Calculated properties

Task: estimate the HSE06 ΔSCF on r²SCAN geometries result for a hydroxyl's O at interstitial H (charge +1) in amorphous Ga-Zn oxide (Ga:Zn = 5:1) (remark: a learned potential made the glass; without the cell's charged background, about 0.2 eV higher per unit of positive charge; some sites include a lasting rearrangement of the glass).
Answer: core-level O 1s binding-energy shift (relative to its element's mean in the defect-free film, mean over 8 sites) 1.29 eV, core-level O 1s binding-energy shift (relative to its element's mean in the defect-free film, lowest of 8 sites) 0.75 eV and core-level O 1s binding-energy shift (relative to its element's mean in the defect-free film, highest of 8 sites) 1.76 eV

Q: What does PBEsol on r²SCAN geometries give for molybdenum in place of an nickel atom in amorphous Ni₆₀Nb₄₀ (site-averaged) (remark: the same calculation in r2SCAN missed its lab check; a learned potential made the glass; only 1 site gave a value; sites were chosen for an easy hop of the host's atom)?
A: The activation energy of the vacancy hop relative to Ni's own (barrier difference less binding) is -0.11 eV.

Q: What does harmonic transition-state theory on optB88-vdW//rev-vdW-DF2 give for the reaction Co(CH3C(CH2)CH3)(tmeda)Cl* → Co(tmeda)Cl* + CH3C(CH2)CH3* on Al/Co-terminated CoAl(110) (tmeda: tetramethylethylenediamine) (remark: the same calculation in rev-vdW-DF2 missed its lab check on barriers; a bond is so stretched that an adsorbate may be little more than its pieces; the barrier may be far too high, as the path may not begin at the reactant's lowest pose; no saddle, as the path falls straight to the products; further bonds break past the saddle)?
A: The log10 of the forward rate constant in s⁻¹ (200 °C) is 9.1, the log10 of the forward rate constant in s⁻¹ (300 °C) is 9.6 and the log10 of the forward rate constant in s⁻¹ (400 °C) is 10.1.

Q: What does rev-vdW-DF2 give for the bond-breaking step CO₂* → CO* + O* on oxygen-precovered ruthenium (0001), 11.8 O nm⁻² (supercell area of 1.02 nm²) (remark: this method missed its lab check on clean surfaces' barriers; it binds differently on the clean surface)?
A: The energy of the transition state less that on the clean surface, both relative to the gas is 1.37 eV.

Task: estimate the rev-vdW-DF2//r²SCAN+rVV10 result for the reaction AlH2* + F* + SiH4(g) → AlH3* + SiH3F(g) at a top Al atom (originally bonded to 5 F) on amorphous form of AlF₃ (1.39 nm² supercell) (remark: not checked against measurements; a state may be metastable; one site of one small amorphous model).
Answer: reaction energy of the ligand's uptake 1.04 eV

Q: What does ωB97M-V//r²SCAN+rVV10 give for atomic Cl adsorbed on amorphous Si3N4 with 4.3 F and 4.3 NH per nm² (coverage of 0.86 nm⁻²) (remark: not checked against measurements; one small patch, and a learned potential made the glass; the surface is metastable, as it has a lower form; a bond of the surface opens)?
A: The adsorption energy (negative if bound) is -1.69 eV and the adsorption energy (against half a free Cl2 molecule) is -0.44 eV.

Task: estimate the LAK on r²SCAN geometries result for an O atom (bonded to 2 Ga and 1 Zn; 2.77 Å from the defect) at interstitial H (charge -1; as H on metal; nearest metals In at 1.7 Å, Zn at 2.8 Å, In at 3.1 Å, Ga at 3.2 Å and Ga at 3.2 Å) in a-In–Ga–Zn–O with cation ratio In:Ga:Zn = 3:2:1 (remark: such values missed their lab check; a learned potential made the glass; usually not the lowest form at this charge).
Answer: quadrupole coupling C_Q of ¹⁷O 3.97 MHz

Task: estimate the ωB97M-V with measured sublimation enthalpies and rev-vdW-DF2's formation energy of the solid result for the reaction Ni(iPr-dad)2(g) + Al(CH3CH(CH2)CH3)3(g) → NiAl(s) + 8 CH3CCH(g) + 4 HCN(g) + 23/2 H2(g) (iPr-dad: 1,4-diisopropyl-1,4-diazabutadiene) (remark: this method missed its lab check).
Answer: reaction enthalpy at 298 K 22.83 eV

Task: estimate the PBE0-D3(BJ)//ωB97X-D3(BJ) result for the gas-phase dissociation InH3(NMe3) → InH3 + NMe3 (remark: not checked against measurements).
Answer: bond dissociation energy at 0 K 0.89 eV

Task: estimate the r²SCAN+rVV10 result for an inhibitor layer of benzotriazole (bound by benzotriazole → C6H5N3*) on pristine Mo(110) (1.54 nm² supercell, coverage of 0.7 molecules/nm²) (remark: sensitive to the site).
Answer: mean length of the C-Mo bonds to the surface 2.46 Å, mean length of the N-Mo bonds to the surface 2.13 Å, mean Bader charge of a molecule's largest adsorbed fragment -2.49 e and change in the cell's dipole moment from the uninhibited surface (positive if its positive end points outward) 0.42 e Å

Task: estimate the ωB97M-V/SMD//B3LYP-D4 with 12 explicit outer waters result for the reaction [PdCl₃(H₂O)]⁻ + Cl⁻ ⇌ [PdCl₄]²⁻ + H₂O in aqueous solution (remark: this method missed its lab check; the method's mean absolute error on like measurements is 1.8 log units).
Answer: log10 of the binding constant at 25 °C -3.4 and standard Gibbs energy of reaction at 25 °C 19.5 kJ/mol

Task: estimate the rev-vdW-DF2//r²SCAN+rVV10 result for the reaction OH* + AcOH → OAc* + H2O (AcOH = acetic acid) on amorphous WO3 with 4.1 OH per nm² (a model of tungsten's native oxide) (1.46 nm² cell) (remark: r2SCAN+rVV10 missed its lab check on barriers; from a constrained structure, not a true saddle; one patch of a glass that a learned potential made).
Answer: activation barrier (from the adsorbed state) 1.13 eV and transition-state energy (relative to the separated reactants) 0.09 eV